[GGA-PBEsol] Ni segregated to the coincidence interface between Cu(111) and N-terminated wurtzite AlN(000-1), one solute atom per 0.72 nm², with AlN strained -2.2% and -2.2% to fit a 13:9 surface-cell match at 13.9° rotation (remark: not checked against measurements; an idealized interface, with no sites tried inside the AlN; the cell's two interfaces act on each other across the thin layer): segregation energy from a substitutional site in bulk Cu (negative if bound) (most stable site) = -0.05 eV
[r²SCAN] V at the Σ5 (310)[001] symmetric tilt grain boundary in fcc Cu, substituting on the most compressed Cu site, one solute atom per 0.81 nm² (remark: this method missed its lab check): segregation energy from a substitutional site in bulk Cu (negative if bound) = 0.37 eV
[GGA-PBEsol] W at the coincidence interface of Cu(111) with Si-terminated 3C-SiC(111), one solute atom per 0.72 nm², matched at 13:9 surface cells, rotated by 13.9°, SiC strained by -1.4% and -1.4% (remark: not checked against measurements; an idealized interface, with no sites tried inside the SiC): segregation energy from a substitutional site in bulk Cu (negative if bound) (most stable site) = -1.13 eV
[r²SCAN] Nb at the coincidence interface of Cu(111) with Ti-terminated TiN(111), substituting on the most compressed Cu site, one solute atom per 0.66 nm², matched at 4:3 surface cells, rotated by 30°, TiN strained by -2.4% and -2.4% (remark: not checked against measurements; an idealized interface, with no sites tried inside the TiN): segregation energy from a substitutional site in bulk Cu (negative if bound) = -0.18 eV
[r²SCAN] Rh at the coincidence interface of Cu(111) with β-Si3N4(0001), substituting on the most open Cu site, one solute atom per 0.50 nm², matched at 9:1 surface cells, rotated by 0°, Si3N4 strained by -0.3% and -0.3% (remark: not checked against measurements; an idealized interface, with no sites tried inside the Si3N4): segregation energy from a substitutional site in bulk Cu (negative if bound) = 0.25 eV
[rev-vdW-DF2] Pt at the coincidence interface of Cu(111) with two sheets of graphene, one solute atom per 0.66 nm², matched at 12:13 surface cells, rotated by 16.1°, graphene strained by -1.5% and -1.5% (remark: not checked against measurements; an idealized interface, with no sites tried inside the graphene): segregation energy from a substitutional site in bulk Cu (negative if bound) (most stable site) = -0.10 eV